r2SCAN run on Hg2PbS3 (Cc) finished: density = 7.062 g/cc, mean nearest-neighbor separation = 2.597 Å, lattice constant a = 6.890 Å, unit cell dimension b = 14.56 Å, lattice parameter c = 6.868 Å, conventional unit-cell parameter β = 105.9 deg